Computed values

HSE predicts that the (010) facet of Cs2AgVS4 (space group Fddd) (slab thickness = 17.4 Å) has an electron affinity of 3.10 eV. N12-SX predicts that the (11-20) facet of ordered Cs0.5Na2.5Bi (space group P3m1) (slab thickness = 10.9 Å) has an electron affinity of 2.55 eV. GGA-PBEsol gives the (100) facet of GaAl2N3 (space group I-4m2) (slab thickness = 4.7 Å) an electron affinity of 3.87 eV. r2SCAN+rVV10 gives the (101) surface of Ruddlesden-Popper Sr3Fe2O6 (space group I4/mmm) (3.7 Å film) (remark: not the ground state) an electron affinity of 2.77 eV. WC predicts that the (10-10) facet of K2HfH6 (space group P-62m) (slab thickness = 16.3 Å) has an electron affinity of 0.72 eV. GGA-PBEsol predicts that the (100) surface of HgC4N2H4Br2 (space group C2/m) (11.9 Å film) has an electron affinity of 3.95 eV. HSE gives the (100) facet of MgCu2SiSe4 (space group I-42m) (slab thickness = 11.3 Å) an electron affinity of 4.50 eV. TPSS predicts that the (100) surface of Ga3Al2P5 (space group Imm2) (7.7 Å film) has an electron affinity of 4.13 eV. DFT-LDA gives the (100) facet of Cs2GeI4 (space group I4/mmm) (slab thickness = 8.7 Å) an electron affinity of 3.85 eV. DFT-LDA predicts that a sheet of ScSb3Se4Te2 (remark: doubtful) has an electron affinity of 5.09 eV. WC predicts that a Te dopant on a S site in a sheet of hafnium disulfide (1-in-24 replacement) has an electron affinity of 5.15 eV. GGA-PBEsol gives the (11-20) facet of InGa4P4As (space group R3m) (slab thickness = 7.9 Å) an electron affinity of 4.13 eV. PBEsol+D3(BJ) gives the (100) facet of Rb2GeClBr3 (space group Immm) (slab thickness = 7.8 Å) an electron affinity of 3.03 eV. PBEsol+D3(BJ) predicts that the (100) facet of LaInOSe2 (space group P4/nmm) (slab thickness = 6.1 Å) has an electron affinity of 3.41 eV. GGA-PBEsol gives the (11-20) facet of MgAcReO6 (space group P312) (slab thickness = 5.2 Å) an electron affinity of 4.67 eV. r²SCAN gives a sheet of NbOBr2 (space group P-1) (2 layers) an electron affinity of 4.87 eV.